[HSE06] Ti3Mo2Zn, (101) thin film, approximately 9 Å thick, {310} in cubic notation: calculated band gap Eg = 0.0 eV